Calculated properties

We ran PBEsol on NiAl (CsCl structure) Σ3 (111)[11̄0] STGB containing Zn substituted for Al (areal solute density 1.76 atoms/nm²) (remark: not checked against measurements; the solute's site lies off the boundary plane) and found that its segregation energy at the most favorable site relative to the corresponding bulk NiAl site, negative if segregating is 0.01 eV.